Simulation summary

CsErP4O12 (P21/c); r2SCAN meta-GGA; bulk modulus B_0: 68 GPa
CoCuAg2O4 (P2/m); HSE06 hybrid DFT; largest absolute integrated magnetization in any Cu atomic sphere: 1.06 μB; largest absolute integrated magnetization in any O atomic sphere: 0.28 μB
ZnCuY2 (P4/mmm); r2SCAN meta-GGA; ε_1 at 633 nm: -1.4; dielectric loss factor ε″ at 633 nm wavelength: 12
La4B2CI5 (C2/m); r²SCAN+rVV10; d_NN(C–C): 1.39 Å; d_NN(B–B): 1.58 Å; first-neighbor distance r(La–C): 2.31 Å; first-neighbor distance r(La–B): 2.66 Å; first-neighbor distance r(La–I): 3.23 Å
TmHo2Cs3Se6 (C2/m); r²SCAN+rVV10 (remark: 4f levels left out); calculated smallest valence-to-conduction band separation at the same k-point: 2.55 eV
ZnNi4La (Cmmm); r2SCAN meta-GGA; modulus of elasticity in shear: 55.0 GPa; Young's modulus E: 145 GPa; lateral contraction ratio ν: 0.32; density ρ: 8.39 g/cm³; bulk modulus (K): 133 GPa; elastic anisotropy index Aᵁ: 0.48
Ag7Zn2Sn2 (Cm); r2SCAN meta-GGA; density of states at the Fermi energy including spin-orbit interaction: 0.23 per eV per atom
Ir3Hf2Mg2 (R-3m); r2SCAN meta-GGA; hyperbolic bandwidth: 0.00 eV; average interband ε₂ between 800 and 2500 nm: 36
PtNi2Co (Pmm2); r2SCAN meta-GGA; abs(m_spin) on Co (SOC): 2.12 μB; abs(m_spin) on Ni (SOC): 0.84 μB; abs(m_spin) on Pt (SOC): 0.37 μB; net spin moment with SOC: 3.88 μB per formula unit
Mn2Sc2C3 (C2/m); r2SCAN meta-GGA; C11: 251 GPa; C12: 81.2 GPa; C13: 81.3 GPa; C22: 278 GPa; C23: 110 GPa; C33: 317 GPa
VNpNa2O6 (C2/m); r2SCAN meta-GGA; energy above hull (E_hull): 114 meV atom⁻¹; atomization energy per atom: 5.45 eV/atom; density ρ: 5.94 g/cm³; DFT+SOC formation energy: -2.659 eV/atom
Fe3Co4 (R-3m); r2SCAN meta-GGA; spontaneous magnetization: 2.35 T; P(E_F): -44 %
BiRhZr6 (Pm-3); r2SCAN meta-GGA; Bi 6p PDOS per atom integrated over occupied states: 3.5; barycentre of the filled part of the Bi 6p band referenced to the Fermi energy: -3.82 eV
Ag3Mn(PO4)2 (P-1); r²SCAN+U; Mn-site V_zz: -3.39 ×10²¹ V/m²; EFG asymmetry (Mn): 0.61; Mn NQCC (absolute value): 27.1 MHz; highest-frequency Mn NQR line: 7.63 MHz; P-site V_zz: -1.64 ×10²¹ V/m²; EFG asymmetry (P): 0.08
FeV2 (I4/mmm); r2SCAN meta-GGA; magnetization M: 0.00 Bohr magnetons per atom
CuSmSb2 (P4/nmm); r2SCAN meta-GGA; mean Bader atomic volume of samarium: 19.5 Å^3; mean Bader atomic volume of copper: 15.0 Å^3; mean Bader atomic volume of antimony: 29.8 Å^3